Q: What does r²SCAN give for an ordered substitutional alloy with Cr occupying 1/8 of the Ti sites in TiN (space group #225) (neutral Ti7CrN8 cell of symmetry Fm-3m, in tension along [100], other stresses relaxed) (remark: the structure may change to another form before the highest stress; the magnetic moment jumps along the path)?
A: The strain energy at 7.5% tensile strain is 67.4 meV atom⁻¹, the strain energy at 10% tensile strain is 101.8 meV atom⁻¹, the strain energy at 12.5% tensile strain is 138.1 meV atom⁻¹, the strain energy at 15% tensile strain is 176.8 meV atom⁻¹, the strain energy at 17.5% tensile strain is 216.8 meV atom⁻¹ and the strain energy at 20% tensile strain is 256.9 meV atom⁻¹.

Task: estimate the rev-vdW-DF2 result for MoF6 on the bare nickel (111) surface (molecular adsorption, coverage 1.20 nm⁻²) (remark: the same calculation in r2SCAN+rVV10 missed its lab check).
Answer: ΔE_ads (negative means binding) -1.00 eV

Q: What does DD-PBE0 on HSE06 geometries give for the N-Ti pair (N_{O}–Ti_{Zr}) in monoclinic ZrO2 (space group #14) (charge +2, spin 1/2, on the O site with 3 Zr at a mean 2.09 Å, about C1 symmetry, nucleus: Zr with 7 O at 2.02 to 2.29 Å, 3.07 Å from the atom with the most spin) (remark: hardly checked against measurements for such a metal; the isotropic part is numerically unsure by about 3 MHz; the isotropic part lacks core polarization)?
A: The isotropic ⁹¹Zr HFCC is -20.9 MHz.

Q: What does harmonic transition-state theory on r2SCAN+rVV10//rev-vdW-DF2 give for the surface reaction H2* + I* ⟶ HI* + H* over a tetragonal MoSi2(110) slab with Mo–Si termination (remark: the same calculation in rev-vdW-DF2 missed its lab check on barriers)?
A: The log10 k_fwd (s⁻¹ per site, unit coverages) at 200 °C is -2.2, the log10 k_fwd (s⁻¹ per site, unit coverages) at 300 °C is 0.3, the log10 k_fwd (s⁻¹ per site, unit coverages) at 400 °C is 2.1 and the log10 of the backward rate constant in site⁻¹ s⁻¹ at 300 °C and unit coverages is 11.9.

Q: What does HSE give for V_N + H near the Al2O3/GaN(0001) interface (4.1 Å into the GaN from its (0001) gallium-face interface with Al2O3 (interface 1)) (remark: one site in one model; the passivant doesn't stay bonded at the defect; this method missed its lab check)?
A: The energy of the +2/0 transition level relative to the valence-band edge of GaN is 2.19 eV.

Q: What does r2SCAN+rVV10 give for the reaction Sn* + F* + HBr(g) → SnBr* + HF(g) at a top Sn atom (originally bonded to 6 F) on SnF4 (001) (1.65 nm^2 surface supercell) (remark: not checked against measurements)?
A: The ΔE_rxn for the ligand-uptake step is -0.48 eV.

Task: estimate the LC-ωPBE-D3(BJ)/SMD//B3LYP-D4 result for Ga–Sb bond cleavage in Ga(OH)2(H2O)-SbH2 (a cluster model of GaSb) by HBr in aqueous solution (1 M pre-complexed etchant, +3 explicit H2O, new metal-ligand bond forms first) (remark: this method missed its lab check; includes the metal's uptake of water; the metal may hold too few waters).
Answer: free energy of the pre-reaction complex with respect to the isolated reactants at 25 °C -29.4 kJ mol⁻¹, Gibbs free energy of the first transition state (Ga-Br bond formation) relative to the separated reactants at 25 °C -10.9 kJ mol⁻¹, relative free energy ΔG of IM1 at 25 °C (bond still intact, new ligand other than water at the metal centre, separated reactants taken as zero) -49.9 kJ mol⁻¹, ΔG‡(TS2, H transfer) measured from the separated reactants at 25 °C 43.5 kJ mol⁻¹, relative free energy of the bond-intact second intermediate bearing a new non-aqua ligand on the metal (25 °C, sum of isolated reactants set to zero) 3.7 kJ mol⁻¹ and free energy of the third transition state (Ga-Sb bond breaking) with respect to the isolated reactants at 25 °C 21.8 kJ mol⁻¹

Task: estimate the ωB97M-V/SMD//B3LYP-D4 with no outer waters result for [In(C2H4NO2)3](aq) (distorted octahedral, singlet, ligand bound by 3 amine N and 3 carboxyl O; ligand, in any protonation state: glycinate).
Answer: lowest indium–carboxyl oxygen Wiberg bond order 0.35, highest WBI among the bonds from In to the ligand's carboxyl O atoms 0.36, minimum In–N(amine) Wiberg bond order 0.34 and maximum Wiberg bond index between In and ligand amine N 0.35

Task: estimate the rev-vdW-DF2 result for the reaction Al(iPr-amd)(CH3)2* → Al(iPr-amd)(CH3)* + CH3* on Al-terminated NiAl(100) (iPr-amd: N,N'-diisopropylacetamidinate) (remark: this method missed its lab check).
Answer: barrier height from the adsorbed reactant to the transition state 0.45 eV and apparent activation barrier, referenced to the gas-phase reactant -1.80 eV

Task: estimate the r2SCAN ΔSCF on r2SCAN+rVV10 geometries result for a C atom (bonded to 3 H and O; one of 3 alike) of intact adsorbed SiPh(OMe)3 on bare Cu(111) slab (at a coverage of 0.67/nm²) (remark: its lab check passed, but had no case like this).
Answer: C 1s core-level binding energy relative to EF (calibrated against one experimental peak) 286.67 eV

Q: What does r2SCAN+rVV10 give for layered hexagonal AlN co-doped with 16.7 cat% Li and 16.7 cat% Ta, held flat (zero stress, one Al32Li8Ta8N48 special quasirandom structure (SQS)) (remark: not checked against measurements)?
A: The lattice constant a is 3.361 Å and the c-axis lattice constant is 4.258 Å.

Task: estimate the GGA-PBEsol result for the band of the P-H stretch of PH2 bonded to Ge (2 modes per cell) at the reacting site after the step PH3(g) → PH2* + H* (at two bonded surface atoms (bare Ge and bare Ge)) on otherwise hydrogen-covered silicon (110) face (supercell cross-section 1.3 nm²) (remark: not checked against measurements; the product may have lower forms).
Answer: infrared intensity per cell for polarization perpendicular to the surface 0.1 km/mol